HSE06 run on wurtzite indium nitride (space group P6₃mc), lanthanum-for-indium substitution, neutral finished: on-site force constant of La (softest direction) = 12.4 eV/Å², on-site force constant of La (intermediate direction) = 14.5 eV/Å², on-site force constant of La (stiffest direction) = 14.5 eV/Å²